| Compound | Symmetry | Theory | Result |
|---|---|---|---|
| Mn₃Fe | Pmmm | DFT (r2SCAN) | unscreened Drude plasma energy 4.30 eV; smallest eigenvalue of the unscreened plasma frequency tensor 2.85 eV; lowest plasmon energy 14.98 eV; total solar absorptance of an opaque surface 43 %; VLT (10 nm film) 22 %; width of the hyperbolic region 0.00 eV |
| SrAg2GaF8 | P2/m | hybrid DFT (HSE06) | calculated minimum direct band gap 0.88 eV |
| Y₂Ni₃B₆ | Cmmm | DFT (r2SCAN) | volume-normalised absorption cross-section of a small spherical particle in water over 400–700 nm 19 μm²/μm³; volume-normalised absorption cross-section of a small spherical particle in water over 700–1350 nm 4.6 μm²/μm³ |
| Ta3MnRu2 | Cmmm | DFT (r2SCAN) | Mn magnetic moment 1.23 μ_B |
| Fr₂NaYF₆ | Fm-3m | r²SCAN shifted to the HSE06 gap | absorption threshold for vertical transitions at α = 10 μm⁻¹ 9.34 eV; linear absorption coefficient (direct transitions, 589 nm) 0.00 per μm; theoretical maximum power conversion efficiency of a 0.5 μm thick solar cell from direct absorption 0.0 % |
| LaPt₂Al₂ | P4/nmm | DFT (r2SCAN) | volume-normalised absorption cross-section of a small spherical particle in water over 400–700 nm 26 μm²/μm³; volume-normalised absorption cross-section of a small spherical particle in water over 700–1350 nm 5.9 μm²/μm³ |
| LaSnSi | Cmcm | DFT (r2SCAN) | G 35.4 GPa; elastic modulus (E) 90.1 GPa; Poisson ratio (ν) 0.27; D_calc 5.86 g/cm³; bulk modulus (K) 64.5 GPa; universal elastic anisotropy index 1.0 |
| PaNiBN | P4/nmm | DFT (r2SCAN) | N(E_F) with SOC 0.33 per eV per atom |
| SnAs₂Te₄ | R-3m | r²SCAN+rVV10 | energy above the convex hull 30 meV atom⁻¹; crystal binding energy relative to isolated atoms 2.86 eV per atom; D_calc 6.35 g/cm³; formation enthalpy with spin-orbit coupling -0.052 eV per atom |
| H₃PO₄ | P2₁/c | r²SCAN+rVV10 | bandgap pressure coefficient α_P 89.6 meV/GPa; calculated ∂E_g/∂(ln V) -1.67 eV; calculated derivative of the smallest direct gap with respect to ln V -1.67 eV; bulk modulus (K) 18.6 GPa |
| CeCrS₃ | Pnma | hybrid DFT (HSE06) | calculated minimum direct band gap 0.99 eV |
| NaNpSe2 | R-3m | r²SCAN+rVV10 shifted to the HSE06 gap | real part of the refractive index at 589 nm with the electric field perpendicular to c 3.11; refractive index n_c at 589 nm 2.42 |
| FrMnCl₃ | P6₃/mmc | r²SCAN+U+rVV10 | energy above the convex hull 0.0 meV atom⁻¹; D_calc 4.46 g/cm³; formation enthalpy with spin-orbit coupling -1.955 eV per atom |
| Y₂Ta₃Si₄ | P2₁/c | DFT (r2SCAN) | volume-normalised absorption cross-section of a small spherical particle in water over 400–700 nm 13 μm²/μm³; volume-normalised absorption cross-section of a small spherical particle in water over 700–1350 nm 5.1 μm²/μm³ |
| Ag2AlF5 | Cmcm | r²SCAN shifted to the HSE06 gap | n_∞ 1.56; high-frequency dielectric constant ε_∞ 2.43; n at 589 nm 1.58; birefringence Δn at long wavelengths 0.060; birefringence at a wavelength of 589 nm 0.071; Abbe number V_d 39 |
| (CH₃NH₃)₂NaRuBr₆ | C2/m | r²SCAN+rVV10 | E_f -0.52 eV per atom |
| LiMn₂Cr₃O₈ | R3m | r²SCAN+U | calculated minimum direct band gap 1.12 eV |
| Zr₅Ga₂Bi₂ | Cmce | DFT (r2SCAN) | ε_2^inter(3 eV) 12; ε_2^inter(5 eV) 12 |
| mückeite (BiCuNiS₃) | - | hybrid DFT (HSE06) | calculated minimum direct band gap 1.41 eV; calculated E_gap with SO coupling 1.22 eV; calculated direct gap E_g,dir with spin-orbit coupling included 1.22 eV |
| ZrIr₂ | I4₁/amd | DFT (r2SCAN) | D(E_F) 0.52 per eV per atom |
| RbCeAuTe₃ | Cmcm | r²SCAN+rVV10 | calculated direct gap E_g,dir with spin-orbit coupling included 0.40 eV |
| LiGdPo2 | R-3m | r²SCAN+rVV10 | magnitude of m_s(Gd) with SOC 7.01 μ_B |
| MnSb₄Se₇ | C2/m | r²SCAN+rVV10 | C11 62.9 GPa; C12 30.4 GPa; C13 15.6 GPa; C22 89.3 GPa; C23 15.0 GPa; C33 42.2 GPa |
| Na₃Al(BO₃)₂ | P-3m1 | DFT (r2SCAN) | E_f -2.51 eV per atom |
| K₂U₂ZrS₆ | C2/m | r²SCAN+rVV10 | mean atoms-in-molecules (AIM) basin volume for K 21.6 Å³; mean atoms-in-molecules (AIM) basin volume for U 20.7 Å³; mean atoms-in-molecules (AIM) basin volume for Zr 13.3 Å³; mean atoms-in-molecules (AIM) basin volume for S 32.5 Å³ |
| CaMgIrGe₂ | I-4m2 | DFT (r2SCAN) | unscreened Drude plasma energy 3.79 eV; smallest eigenvalue of the unscreened plasma frequency tensor 3.27 eV; lowest plasmon energy 15.70 eV; total solar absorptance of an opaque surface 46 %; VLT (10 nm film) 34 %; width of the hyperbolic region 0.00 eV |
| NbWMo₂B₄ | Amm2 | DFT (r2SCAN) | ε_2^inter(3 eV) 14; ε_2^inter(5 eV) 17 |
| Ce₅Ru₁₉P₁₂ | P-62m | DFT (r2SCAN) | mean atoms-in-molecules (AIM) basin volume for Ce 17.8 Å³; mean atoms-in-molecules (AIM) basin volume for Ru 15.2 Å³; mean atoms-in-molecules (AIM) basin volume for P 13.5 Å³ |
| BaCaGa₄O₈ | P-31m | DFT (r2SCAN) | bulk modulus divided by modulus of rigidity 2.24; speed of sound (longitudinal) 5.88 km/s; transverse acoustic velocity 3.11 km/s; average sound velocity 3.48 km/s; T_Debye 433 K; minimum lattice thermal conductivity 1.2 W/m-K |
| NaAg₃ZrTe₄ | P-43m | r²SCAN+rVV10 shifted to the HSE06 gap | n_∞ 2.58; high-frequency dielectric constant ε_∞ 6.67; n at 589 nm 2.89; absorption threshold for vertical transitions at α = 1 μm⁻¹ 2.81 eV; calculated absorption threshold measured from the band-gap energy 0.48 eV; absorption threshold for vertical transitions at α = 10 μm⁻¹ 2.86 eV |
| BaSrSn6 | P-6m2 | DFT (r2SCAN) | D(E_F) 0.37 per eV per atom |
| NaPtIrO₆ | P-31c | DFT (r2SCAN) | Néel point 63 K; T_MFA 79 K; θ_CW 61 K; width of the magnon spectrum 31 meV; spin-wave velocity v_sw (maximum) 5.8 km/s; lowest spin-wave speed c_min 1.8 km/s |